1. CdSe<sub>3</sub>Te<sub>3</sub>Zn<sub>5</sub> in Cm, No. 8: DFT-PBE conduction-band effective mass 0.10 mₑ
2. FeNi<sub>3</sub>Pt<sub>2</sub> in P4/mmm, No. 123: PET-OMat-S (machine-learned potential) stiffness matrix element C44 104.8 GPa, Poisson's ratio (Hill) 0.336
3. CoNiSi<sub>4</sub>(100) slab in C2/m, No. 12, thickness t = 6.2 Å: DFT-PBEsol WF 5.1 eV
4. InN<sub>4</sub>SbSr<sub>2</sub> in C2/m, No. 12: DFT-PBE V/N 15 A^3/atom
5. NbS<sub>4</sub>W in Pmmn, No. 59, two-dimensional crystal, 1L nanosheet: PBE+D3(BJ) WF 5.9 eV
6. P<sub>7</sub>Pt<sub>4</sub>Sb in R3, No. 146: DFT-PBEsol lattice parameter a 8.286 Å, lattice constant c 9.850 Å
7. Pb5ZnTe6 in C2/m: rSCAN theoretical energy gap 0.3 eV
8. Ga4Al3As7 in Cm, Be substituting for Al (site 2 of 3), 1 in 6: PET-MAD-S 1.6 (machine-learned potential) substitutional energy 0.8 eV
9. Al<sub>2</sub>As<sub>2</sub>Ga<sub>3</sub>Sb<sub>3</sub> in R3m, No. 160, germanium atom occupying a gallium lattice site (site 3 of 3), 11.1% Ge substitution: DFT-PBE theoretical HOMO-LUMO energy gap ΔE<sub>HL</sub> 0.000 eV
10. Hf<sub>2</sub>N<sub>6</sub>W<sub>3</sub>Zr in P-6, No. 174, neutral hafnium vacancy (site 2 of 2), 36 atoms per supercell, pure elements as reference: DFT-PBEsol E<sub>form</sub> 4.7 eV
11. CoPd(11-20) slab in P-6m2, No. 187, thickness t = 9.3 Å: DFT-PBE (remark: doubtful: it includes the strain energy of another functional's geometry) E<sub>surf</sub> 1.9 J m-2
12. SnGe3 in P3m1: rSCAN average DOS within approximately ±0.2 eV of the Fermi level 0.047 states/eV per atom
13. AlGa<sub>2</sub>In<sub>3</sub>P<sub>6</sub>(100) slab in C2, No. 5, thickness t = 12.0 Å: DFT (r2SCAN) E<sub>surf</sub> 0.8 J m-2
14. AlGa<sub>3</sub>O<sub>6</sub> in Cm, No. 8: SevenNet-0 (machine-learned potential) V/N 11 A^3/atom
15. CGe<sub>2</sub>Si<sub>3</sub> in Cm, No. 8, neutral silicon vacancy (next to 1 C), 30 atoms per supercell, pure elements as reference: PET-MAD-S 1.6 (machine-learned potential) E<sub>form</sub> 2.1 eV
16. TaMoSe3Te in P3m1: rSCAN (remark: doubtful) average DOS within approximately ±0.4 eV of the Fermi level 0.407 states/eV per atom
17. F<sub>6</sub>K<sub>2</sub>MgZn in Fm-3m, No. 225: PBE+D3(BJ) conduction-band effective mass 0.53 mₑ
18. BeGeAs2 in Cm: DFT (r2SCAN) theoretical energy gap 0.0 eV
19. GaInN<sub>4</sub>Sc<sub>2</sub>(110) slab in P4/mmm, No. 123, thickness t = 11.2 Å: DFT-PBEsol conduction band minimum below the vacuum level 4.0 eV
20. Ta2Nb4C3 in C2/m: PET-OMAD-S (machine-learned potential) ΔH<sub>f</sub> -0.6 eV/atom
21. GaInS<sub>2</sub> in R3m, No. 160: vdW-DF theoretical energy gap 1.1 eV
22. Ge<sub>3</sub>Si<sub>2</sub>Sn(100) slab in I-4m2, No. 119, 6.1 Å film with H-terminated surfaces: DFT-PBEsol slab thickness between the outermost non-H nuclei 4.138 Å, d<sub>min</sub> (non-H atoms only) 2.384 Å
23. In3P2As in Imm2, (100) surface, 6.3 Å film: DFT (r2SCAN) E<sub>surf</sub> 0.7 J m-2
24. chalcopyrite-type P<sub>2</sub>SnZn(110) slab, thickness t = 3.9 Å: DFT (LDA) conduction band minimum below the vacuum level 4.5 eV [observed: P2SnZn (chalcopyrite, I-42d): electron affinity = 4.25 eV]
25. ClK<sub>2</sub>PPb(100) slab in Cmmm, No. 65, thickness t = 9.8 Å: DFT-PBEsol theoretical energy gap 0.0 eV
26. AuPbY(110) slab in F-43m, No. 216, thickness t = 4.8 Å: DFT (r2SCAN) IP 3.8 eV
27. HfS<sub>4</sub>Ti in P2/m, No. 10, two-dimensional crystal, 1L nanosheet: hybrid DFT (HSE06) theoretical energy gap 1.1 eV
28. Ni<sub>2</sub>Sc<sub>2</sub>Sn(100) slab in P4/mbm, No. 127, thickness t = 3.5 Å: DFT (r2SCAN) WF 3.2 eV
29. Si5C3Ge2 in C2, (100) surface, 7.6 Å film: DFT-PBEsol (remark: doubtful: the cells may differ in a second way, such as a distortion that only some of them made, so their differences needn't come from the stated change) IP 4.4 eV
30. Al<sub>4</sub>As<sub>2</sub>PSb in Cm, No. 8: GFN1-xTB (tight binding) V/N 22 A^3/atom
31. CoNi<sub>2</sub>Si<sub>6</sub>(10-10) slab in P-3m1, No. 164, thickness t = 9.9 Å: DFT-PBE E<sub>surf</sub> 1.5 J m-2
32. Al<sub>3</sub>Ga<sub>2</sub>InN<sub>6</sub> in P3m1, No. 156, cadmium atom occupying a gallium lattice site (site 1 of 2), site fraction 1/6: DFT-PBEsol theoretical widest gap in the density of states around E<sub>F</sub> 1.050 eV, theoretical HOMO-LUMO energy gap ΔE<sub>HL</sub> 0.000 eV